First-principles data

outward hopping of Cl at the Si termination of PtSi(011) (axes b < a < c, 1.3 Cl atoms/nm², from its most stable site 2.37 to 4.73 Å deep to that on the surface) was studied in rev-vdW-DF2 (remark: not checked against measurements; metastable, as a structure with a displaced host atom lies lower; the saddle leads to a state with a displaced host atom; not the effective barrier, as the route passes a lower minimum that would trap the atom), where its ETS − EIS without zero-point energy equals 0.22 eV. Within RPBE on rescaled rev-vdW-DF2 geometries, C diffusion into the Al/Rh-terminated RhAl(110) surface (1.3 C/nm², most stable site at depth ≤ 2.15 Å → most stable site at 2.15–4.3 Å depth) (remark: not checked against measurements; not the effective barrier, as the route passes a lower minimum that would trap the atom) is found to have an ETS − EIS without zero-point energy of 1.60 eV. H penetration into Al-terminated θ-CuAl2(001) (initial state: most stable subsurface site down to 2.15 Å, final state: most stable site 2.15–5 Å deep, moving atom: the most weakly adsorbed of 7 H per cell (9.6 nm⁻²), others remain adsorbed) was studied in r2SCAN+rVV10 on rescaled rev-vdW-DF2 geometries (remark: not checked against measurements; a lower minimum on the outer side makes the barrier from there higher; the saddle leads to a state with another adatom moved; not the effective barrier, as the route passes a lower minimum that would trap the atom), where its ETS − EIS without zero-point energy equals 0.63 eV. Within BEEF-vdW on rescaled rev-vdW-DF2 geometries, outward diffusion of C at the N-terminated ε-TaN(10-11) surface (1.2 C atoms/nm², from its most stable site 2.15 to 4.3 Å deep to that up to 2.15 Å deep) (remark: not checked against measurements; metastable, as a structure with a displaced host atom lies lower; the saddle leads to a state with a displaced host atom; not the effective barrier, as the route passes a lower minimum that would trap the atom) is found to have an ETS − EIS without zero-point energy of 0.00 eV. N migration (inward) at Al3Ti(110) (Al termination) (initial state: most stable subsurface site down to 2.15 Å, final state: most stable site 2.15–5 Å deep, moving atom: the most weakly adsorbed of 7 N per cell (10.0 nm⁻²), others remain adsorbed) was studied in rev-vdW-DF2 (remark: not checked against measurements; the layer reconstructs the surface, and other reconstructions may be lower; a whole plane shifted sideways, so it may depend on the slab's size; metastable, as a structure with a displaced host atom lies lower; the saddle leads to a state with a displaced host atom; not the effective barrier, as the route passes a lower minimum that would trap the atom), where its ETS − EIS without zero-point energy equals 1.53 eV. Within RPBE on rescaled rev-vdW-DF2 geometries, F diffusion into the Ni/Si-terminated NiSi(111) surface (lattice setting b < a < c, most weakly held atom of the F overlayer at 10.4 × 10¹⁴ atoms/cm² (8 per cell), the remaining atoms left on the surface, initial state the most stable site at depth ≤ 2.15 Å, final state the most stable site at depth 2.15–4.3 Å) (remark: not checked against measurements; metastable, as a structure with another adatom moved lies lower; the saddle leads to a state with a displaced host atom; not the effective barrier, as the route passes a lower minimum that would trap the atom) is found to have an ETS − EIS without zero-point energy of 0.22 eV. Within rev-vdW-DF2, F in-diffusion at the Si/Ti-terminated C54-TiSi2(131) surface (axes a < b < c, the most weakly bound atom of an adsorbed layer of 5.4 F atoms/nm² (4 per cell), with the others left on the surface, from its most stable site up to 2.15 Å deep to that 2.15 to 4.3 Å deep) (remark: not checked against measurements; the saddle leads to a state with a displaced host atom; not the effective barrier, as the route passes a lower minimum that would trap the atom) is found to have an ETS − EIS without zero-point energy of 1.88 eV. Within BEEF-vdW on rescaled rev-vdW-DF2 geometries, B diffusion from a deeper to a shallower site at Co/Si-terminated CoSi2(110) (1.2 B atoms/nm², from the lowest-energy site at a depth of 2.15–4.3 Å to the lowest-energy site within 2.15 Å below the surface) (remark: not checked against measurements; a lower route may have been missed; the saddle leads to a state with a displaced host atom; not the effective barrier, as the route passes a lower minimum that would trap the atom) is found to have an ETS − EIS without zero-point energy of 0.86 eV. H migration (inward) at TaSi2(10-12) (Si termination) (1.0 H/nm², most stable site at depth ≤ 2.15 Å → most stable site at 2.15–4.3 Å depth) was studied in BEEF-vdW on rescaled rev-vdW-DF2 geometries (remark: not checked against measurements; not the effective barrier, as the route passes a lower minimum that would trap the atom), where its ETS − EIS without zero-point energy equals 0.53 eV. Within BEEF-vdW on rescaled rev-vdW-DF2 geometries, O out-diffusion at the W(110) surface (6 O* per cell, areal density 10.5 nm⁻², weakest-binding O emerging from its minimum-energy site ≤ 2.15 Å deep to its minimum-energy surface site, other O* staying adsorbed) (remark: not checked against measurements; the saddle leads to a state with another adatom moved; not the effective barrier, as the route passes a lower minimum that would trap the atom) is found to have an ETS − EIS without zero-point energy of -0.01 eV.